Calculated properties

According to MACE-MPA-0 (machine-learned potential), ordered CuIn0.2Al0.8 [P4/mmm] (remark: doubtful: it relaxed to a cell whose proportions differ from the given one's by over 8%) has a lowest optical phonon at the zone centre (negative if imaginary) of 49.32 cm⁻¹.